Computed values

crystal  space group  theory  remark  result  measured
wurtzite ZnSe  P63mc  r2SCAN+rVV10  -  Wulff shape flatness 1; weighted surface energy of the Wulff shape 0.60 J m-2  ZnSe (F-43m): surface energy = 0.6 J/m² ((110) face, fracture energy, fracture experiments)
NaHf3Zr6Al6C12Bi2  R-3m  r2SCAN meta-GGA  -  Wulff shape flatness 5.05; fractional area of the dominant set of symmetry-equivalent faces on the Wulff polyhedron 73 %; weighted surface energy of the Wulff shape 0.75 J m-2; energy of formation of a 5 nm nanocrystal -0.565 eV per atom; sphericity of the equilibrium crystal shape 0.60  -
CsSc13In12Hf5Se36  P2/m  r2SCAN+rVV10  -  Wulff shape flatness 3.04; fractional area of the dominant set of symmetry-equivalent faces on the Wulff polyhedron 62 %  -
KNi4Sc16Ge4Te16  P-6m2  r2SCAN+rVV10  -  Wulff shape flatness 4.96; energy of formation of a 5 nm nanocrystal -1.114 eV per atom  -
Ca4IrO6  R-3c  r2SCAN meta-GGA  -  Wulff shape flatness 1; weighted surface energy of the Wulff shape 1.13 J m-2  -
Ti29N31  P-1  r2SCAN meta-GGA  -  Wulff shape flatness 1.02; weighted surface energy of the Wulff shape 1.54 J m-2; energy of formation of a 5 nm nanocrystal -1.777 eV per atom; sphericity of the equilibrium crystal shape 0.82  -
CsTi6Ru8Os8Al8As2  P4/mmm  r2SCAN meta-GGA  -  Wulff shape flatness 7.08; energy of formation of a 5 nm nanocrystal -0.459 eV per atom  -
RbSbTeSe  R3m  r2SCAN+rVV10  -  Wulff shape flatness 1  -
RbW30Mo12Bi4  P4/mmm  r2SCAN meta-GGA  -  Wulff shape flatness 9.4  -
GeWO4  P213  r2SCAN meta-GGA  -  Wulff shape flatness 1; equilibrium crystal shape (ECS) elongation 1  -
La3AsTe3  R3c  r2SCAN+rVV10  -  Wulff shape flatness 1  -
Cs2RbIn2AlSe6  C2  r2SCAN+rVV10  -  Wulff shape flatness 3.13; fractional area of the dominant set of symmetry-equivalent faces on the Wulff polyhedron 62 %; weighted surface energy of the Wulff shape 0.25 J m-2  -
KSr4Ti2Ta6Ru16Sn8  I4/mmm  r2SCAN+rVV10  -  Wulff shape flatness 6.42; sphericity of the equilibrium crystal shape 0.55  -
Na2Si2O5  Pbcn  r2SCAN meta-GGA  -  Wulff shape flatness 2.52; fractional area of the dominant set of symmetry-equivalent faces on the Wulff polyhedron 58 %; weighted surface energy of the Wulff shape 0.76 J m-2; energy of formation of a 5 nm nanocrystal -2.622 eV per atom  -
LiCa2CeSeS3  Cmcm  r2SCAN meta-GGA  -  Wulff shape flatness 1.1; fractional area of the dominant set of symmetry-equivalent faces on the Wulff polyhedron 49 %; weighted surface energy of the Wulff shape 0.62 J m-2  -
K3W4O12  Im-3m  r2SCAN meta-GGA  with most of the surface rearranged  Wulff shape flatness 1; equilibrium crystal shape (ECS) elongation 1  -
Li6Si2O7  R-3  r2SCAN meta-GGA  with most of the surface rearranged  Wulff shape flatness 1.01  -
LiTiW3Si8N16  P63/mmc  r2SCAN meta-GGA  -  Wulff shape flatness 9.27; sphericity of the equilibrium crystal shape 0.46  -
CsRbZn8Sb2Te6O32  P2  r2SCAN meta-GGA  -  Wulff shape flatness 1.06; fractional area of the dominant set of symmetry-equivalent faces on the Wulff polyhedron 25 %; weighted surface energy of the Wulff shape 0.81 J m-2; energy of formation of a 5 nm nanocrystal -1.298 eV per atom  -
Zn3V2O8  P21/c  r2SCAN+U  -  Wulff shape flatness 1.04; fractional area of the dominant set of symmetry-equivalent faces on the Wulff polyhedron 53 %; weighted surface energy of the Wulff shape 0.60 J m-2  -
BeCN2  Cmc21  r2SCAN meta-GGA  -  Wulff shape flatness 3.13; fractional area of the dominant set of symmetry-equivalent faces on the Wulff polyhedron 92 %; weighted surface energy of the Wulff shape 0.52 J m-2; energy of formation of a 5 nm nanocrystal -0.538 eV per atom  -
Hf11Sn2N10  P-6m2  r2SCAN meta-GGA  -  Wulff shape flatness 3.64; fractional area of the dominant set of symmetry-equivalent faces on the Wulff polyhedron 67 %; weighted surface energy of the Wulff shape 0.89 J m-2; energy of formation of a 5 nm nanocrystal -1.528 eV per atom; sphericity of the equilibrium crystal shape 0.67  -
Li3Zn4GaAl2Si10S10  C2/m  r2SCAN+rVV10  -  Wulff shape flatness 2.79; fractional area of the dominant set of symmetry-equivalent faces on the Wulff polyhedron 61 %; weighted surface energy of the Wulff shape 0.62 J m-2  -
AlV2O4  R3m  r2SCAN meta-GGA  -  Wulff shape flatness 1  -